Within HSE06 ΔSCF on r2SCAN+rVV10 geometries, a C atom (in C7H9MgO3; bonded to O and 3 C) of the adsorbed product of the step O-Mg(EtCp)* + O3 → O-Mg(EtCpO3)* (earlier: Mg(EtCp)2 binds at O-H and loses EtCp as EtCpH) on α-cristobalite SiO2(101) surface with 4.9 single silanol groups per nm² (surface concentration Γ = 0.61 nm⁻²) (remark: its lab check passed, but had no case like this; the product may have lower forms) is found to have a C 1s binding energy (referenced to the vacuum level of the adsorbate-free surface, calibrated to one measured line) of 291.40 eV.
Within harmonic transition-state theory on optB88-vdW//rev-vdW-DF2, the hfac (hexafluoroacetylacetonate) H-loss step Ir(hfac)(CO)2* → Ir(CF3C(O)CC(CF3)O)(CO)2* + H* on Ir(211) precovered with 7.7 NH per nm² (1.82 nm² cell, hfac: hexafluoroacetylacetonate) (remark: the same calculation in rev-vdW-DF2 missed its lab check on clean surfaces' barriers; an adsorbed state may be short-lived; it may split as it lands; the barrier may be far too high, as the path may not begin at the reactant's lowest pose; may be too fast, as any rise to the separated fragments isn't counted) is found to have a 200 °C forward rate constant, log10(k/s⁻¹) of -3.4, a 300 °C forward rate constant, log10(k/s⁻¹) of -0.7 and a 400 °C forward rate constant, log10(k/s⁻¹) of 1.2.
Ba on Hf's site next to F on O's site in monoclinic HfO2 [P21/c] (on the O site with 3 Hf neighbours at a mean 2.08 Å, net spin 0 μB at charge +1 and 1 μB at charge 0) was studied in HSE06 hybrid DFT (remark: one charge is never the lowest (negative U); the host also self-traps holes; from an extrapolated curve; such barriers missed their lab check, and real ones can be far lower), where its ΔEb for h⁺ capture (Marcus), initial charge state 0 equals 0.25 eV.
Within HISS, a substitutional arsenic impurity at the gallium site in beta-gallia (at the Ga site with 4 O neighbors (average distance 1.84 Å), spin moment 0 μB in the +2 charge state and 1 μB in the +1 charge state) (remark: one charge is never the lowest (negative U); such values missed their lab check) is found to have an optical ionization energy (vertical) for electron detrapping from charge +1 of 3.41 eV.
Within rev-vdW-DF2, the band of the O-H stretch of hydrogen-bonded OH bonded to two Al (the higher in wavenumber of 2 such; one mode per cell) at the reacting site before the step O-SiMe3* + ZnEt2 → O-ZnEt* + SiMe3Et (earlier: SiMe3(NMe2) binds at O-H and loses NMe2 as HNMe2) on hydroxylated α-Al2O3(0001), with 15.3 bridging OH per nm² (1.4 nm² cell) (remark: not checked against measurements) is found to have an IR band intensity per simulation cell (electric field along the surface normal) of 140 km/mol.
Within DFT (PBEsol), Ti diffusion along the coincidence interface of Rh(111) with Ti-terminated TiN(111) (16:13 surface unit cells, twist angle 13.9°, in-plane strain in TiN of -0.4% and -0.4%) (remark: the same calculation in r2SCAN missed its lab check; an idealized interface; metastable, as the host can rebuild around the defect) is found to have a migration energy of the Ti–vacancy pair on Rh sites along [-101] of 2.01 eV and a migration energy of the Ti–vacancy pair on Rh sites along [1-21] of 2.01 eV.
a HfSSe monolayer (S-Hf-Se from the bottom) on ZrS2, the upper layer displaced by 1/6 of the long diagonal of the cell relative to AbC CaB stacking (upper-case anion and lower-case cation sites, lettered from below, strained to a common lattice, AbC AbC located at 1/3) was studied in r2SCAN+rVV10 (remark: not checked against measurements), where its ΔE_stack vs. AbC AbC equals 47.11 meV per unit cell, its d_int (distance between the layers' facing atomic planes) equals 3.345 Å and its potential step ΔV (upper minus lower vacuum) equals -19.2 mV.
An O atom (bonded to 3 In; 3.66 Å from the defect) at interstitial H (charge +1; as a hydroxyl; nearest metals In at 2.7 Å, In at 2.8 Å, Zn at 2.8 Å, In at 2.9 Å and In at 3.1 Å) in indium zinc oxide (amorphous, 2 In per 1 Zn) was studied in LAK on r2SCAN geometries (remark: such values missed their lab check; a learned potential made the glass), where its ¹⁷O QCC (C_Q) equals 3.73 MHz.
Within r2SCAN + transition-state theory, interstitial H in amorphous In-W oxide (In:W = 5:1) (165-atom sample no. 5) (remark: a learned potential made the glass; the activation energy is too high, to judge by measurements on In-Ga-Zn oxides) is found to have a common logarithm of the defect's diffusion coefficient in cm² s⁻¹, charge state +1, 100 °C of -15.4, a common logarithm of the defect's diffusion coefficient in cm² s⁻¹, charge state +1, 200 °C of -12.6, a common logarithm of the defect's diffusion coefficient in cm² s⁻¹, charge state +1, 300 °C of -10.8 and a common logarithm of the defect's diffusion coefficient in cm² s⁻¹, charge state +1, 400 °C of -9.5.
Within LC-ωPBE-D3(BJ)/SMD//B3LYP-D4 with no outer waters and a literature proton hydration energy, the aqueous equilibrium [Ce(SO4)(H2O)7]²⁺ + H2O ⇌ [Ce(SO4)(OH)(H2O)7]⁺ + H⁺ (ligand, in any protonation state: sulfate) (remark: the same calculation in ωB97M-V/SMD missed its lab check; the method's mean absolute error on like measurements is 4.1 log units) is found to have an acid ionization constant (pK_a) at 25 °C of -1.3.
An O atom (bonded to 1 In and 2 Ga; 3.11 Å from the defect) at interstitial H (charge -1; as a hydroxyl; nearest metals Ga at 2.6 Å, In at 2.7 Å, Ga at 2.8 Å, Ga at 3.1 Å and Ga at 3.2 Å) in indium gallium oxide (amorphous, 1 In per 5 Ga) was studied in r2SCAN meta-GGA (remark: not checked against measurements; a learned potential made the glass; metals trap two of the electrons, and in HSE06 such forms are almost never as stable as charge +1; includes a lasting rearrangement of the glass; without the cell's charged background, about 0.2 eV higher per unit of positive charge; with the core hole its sign may differ), where its O 1s XPS binding energy shift (initial-state approximation) referenced to the mean of all O sites in the defect-free film equals -0.65 eV and its initial-state O 1s core-level shift (CLS) from the same atom's binding energy in the pristine structure equals 0.01 eV.
Within r2SCAN+rVV10//rev-vdW-DF2, Ru(dmbd)(CO)3 adsorbed on Ru(0001) precovered with 7.5 CO per nm² (1.59 nm² cell, dmbd: 2,3-dimethylbutadiene) (remark: the same calculation in rev-vdW-DF2 missed its lab check on clean surfaces; a ligand is bound by another atom than usual; an adsorbed state may be short-lived) is found to have a ΔE_ads relative to the clean surface (positive = weaker adsorption) of 0.45 eV.
Within ωB97M-V//ωB97X-D3(BJ), the abstraction reaction Sn(CH3)4 + Cl → Sn(CH2)(CH3)3 + HCl in the gas phase (remark: this method missed its lab check on activation energies; the saddle lies below the separated products) is found to have an activation enthalpy ΔH‡ at 298 K for the doublet pathway from isolated reactants of -15.2 kJ/mol.
Mn on Ga's site at the perfect basal screw dislocation in gallium(III) nitride [#186] (Burgers vector 1/3⟨11-20⟩, line along ⟨11-20⟩, core structure: shuffle set, in the middle of a six-membered ring, one defect per 12.7 Å of line) was studied in HSE06 on r2SCAN geometries (remark: not checked against measurements), where its most stable charge state at the dislocation core with the Fermi level at mid-gap equals 0.00 e, its equilibrium charge state q in the bulk for EF = E_VBM + Eg/2 equals 0.00 e, its charge transition level ε(+1/0) at the dislocation core, relative to the bulk VBM equals 0.66 eV, its charge transition level ε(0/-1) at the dislocation core, relative to the bulk VBM equals 2.02 eV, its charge transition level ε(+2/+1) in the bulk, relative to the VBM equals 0.45 eV and its charge transition level ε(+1/0) in the bulk, relative to the VBM equals 0.86 eV.
Within r2SCAN+rVV10, the etch step (*Si)2(*SiBr)SiBr + NH3(g) → (*Si)2(*SiBr)Si(NH2) + HBr(g) (NH3 replacing Br) on (2×1)-reconstructed Si(100) surface with each dimer atom capped by a single Br (in-plane cell area of 1.18 nm²) is found to have a r(Si–N) (newly formed bond, product) of 1.70 Å.
Within harmonic transition-state theory on rev-vdW-DF2, the reaction N2* → 2 N* on Mo/Si-terminated tetragonal MoSi2(110) (remark: this method missed its lab check on barriers) is found to have a 200 °C forward rate constant, log10(k/s⁻¹) of 0.1, a 300 °C forward rate constant, log10(k/s⁻¹) of 2.1, a 400 °C forward rate constant, log10(k/s⁻¹) of 3.5, a log10 of the reverse rate constant in s⁻¹ at 300 °C, per site at unit coverages of -12.2 and a common logarithm of the reaction probability per molecule striking the surface from the gas at 300 °C of -4.8.